Computed values

Crystal & Symmetry & Case & Functional & Result & measured \\
\hline
Pd6S & P-31c & - & RPBE & RPBE ΔE_ads(*O) 1.33 eV; RPBE ΔE_ads(*C) 1.60 eV; difference in energy of adsorption (C minus O) at the GGA-RPBE level 0.278 eV & - \\
Ca3LaP3 & R3c & - & r²SCAN & average volume per atom 24.8 A^3/atom & - \\
orthorhombic InCo2Er & Pmma, orthorhombic & - & r²SCAN & minimum swap energy ΔE_swap over pairs of unlike atoms 1.34 eV & - \\
monoclinic W2O13P3 & P21/c, monoclinic & - & r2SCAN+U & formation energy per atom -2.30 eV/atom & - \\
HfMn3 & P3m1 & - & PBEsol & shear modulus 69 GPa; Young modulus 186 GPa & - \\
triclinic K2ZnGeH2S4 & P-1, triclinic & - & r²SCAN & average volume per atom 22.3 A^3/atom & - \\
tetragonal ScBa2O4 & I4/mmm, tetragonal & - & r²SCAN & formation energy per atom -3.00 eV/atom & - \\
orthorhombic InCo2Dy2 & Cmmm, orthorhombic & (041) slab & r²SCAN & vacuum work function 3.64 eV & - \\
cubic ordered Ga0.75Al0.25P & P-43m, cubic & - & r2SCAN+rVV10 & average volume per atom 20.2 A^3/atom & - \\
monoclinic Ir3Si5 & P21/c, monoclinic & - & HSE06 & calculated electronic band gap 1.50 eV & band gap 1.2 eV (monoclinic, 300 K, indirect) \\
tetragonal Rb2SeCl4 & P4/mmm, tetragonal & - & r²SCAN & ε∞ (r2SCAN) 2.74 & - \\
orthorhombic GaTi4N2 & Cmcm, orthorhombic & Ru in dilute solid solution & r²SCAN & solution energy of Ru 0.08 eV; ΔH_sol(Ru) at saturation 1.18 eV; change in supercell volume due to one Ru atom 0.0 Å3 & - \\